First-principles data

Compound & Symmetry & Case & Theory & Remark & Valence band maximum below the vacuum level [eV] \\
\hline
Li2O & P42/mnm & (110) surface, 9.1 Å film & GGA-PBEsol & - & 3.19 \\
CuSO$_{4}$ & - & nanosheet & r2SCAN+D3(BJ)-ATM & - & 7.73 \\
Ga3AlN4 & Cm & (010) surface, 6.3 Å film & PBE0@PBE & - & 7.08 \\
HMnCl$_{3}$ & #2 & nanosheet, 1 layer & HISS & not the ground state & 7.99 \\